Calculated properties

Crystal, Symmetry, Case, Method, Work function [eV]
Zr3Cu4Si6, "I4/mmm, no. 139", "(001) face, terminated by 2 Cu over Si", r2SCAN meta-GGA, 4.8
La6NiGa2, "P-62m, no. 189", "(0001) face, terminated by La3Ni over La3Ga2", r2SCAN meta-GGA, 2.5
La3PdAl3Ge2, "P-62m, no. 189", "(11-20) face, terminated by 2 Al over PdGe2", r2SCAN meta-GGA, 4.1
Si3C, "P-4m2, no. 115", "(101) face, terminated by SiC over Si", r2SCAN meta-GGA, 4.0
Cu2BS3, Cc, "(110) surface, ending in half a plane of CuS over Cu", r2SCAN meta-GGA, 5.7
1T''-niobium ditelluride, -, "(20-1) face, terminated by Te over Te and Te", r2SCAN+rVV10, 5.0
η-Ti3NiAl2O, -, "(111) face, terminated by half a layer of Ti over 3 Al", r2SCAN meta-GGA, 3.4
Cs2TaCl6, Fm-3m, "(111) surface, ending in Cs over 3 Cl", r2SCAN+rVV10, 3.7
CaGa2Al2, "I4/mmm, no. 139", "(001) face, terminated by half a layer of Ca over Ga", r2SCAN meta-GGA, 3.3
ZrRuAs, "P-62m, no. 189", "(11-21) face, terminated by RuAs over Zr", r2SCAN meta-GGA, 4.1
Ga2VO4, "Imma, no. 74", "(101) face, terminated by half a layer of V over Ga", r2SCAN meta-GGA, 4.1
Pd21Ge8, "I41/a, no. 88", "(110) face, terminated by Pd over Ge", r2SCAN meta-GGA, 4.7
La5Ru3Al2, "I213, no. 199", "(100) face, terminated by La over La2Ru2", r2SCAN meta-GGA, 2.8
IST, "Immm, no. 71", "(011) face, terminated by Te over In and Sb", r2SCAN+rVV10, 4.9
L11 silver antimony telluride, -, "(10-11) face, terminated by half a layer of Ag over Te", r2SCAN+rVV10, 4.7
Ni5Al3, Cmmm, "(110) surface, ending in half a plane of NiAl over Ni", r2SCAN meta-GGA, 4.7
Dy2AuAl6Si4, "R-3m, no. 166", "(10-14) face, terminated by Si over DyAl2", r2SCAN meta-GGA, 4.1
La2Pd3AuSn4, "P-4m2, no. 115", "(100) face, terminated by LaPdAuSn2 over LaPd2Sn2", r2SCAN meta-GGA, 4.2
MnIr3Al4, "Pmmm, no. 47", "(001) face, terminated by IrAl over IrAl and IrAl", r2SCAN meta-GGA, 5.1
titanium diantimonide, "I4/mcm, no. 140", "(110) face, terminated by half a layer of Sb over Sb", r2SCAN meta-GGA, 5.0
Ti2NiIr, "Fm-3m, no. 225", "(111) face, terminated by Ti over Ir", r2SCAN meta-GGA, 3.0
Ti6NbZn5, "Cmmm, no. 65", "(021) face, terminated by Ti over Zn, Ti and Zn", r2SCAN meta-GGA, 3.5
Cu4Si, "I4/m, no. 87", "(110) face, terminated by Cu over Cu", r2SCAN meta-GGA, 4.3
Po, Pm-3m, "(210) surface, ending in half a plane of Po over Po", r2SCAN+rVV10, 4.6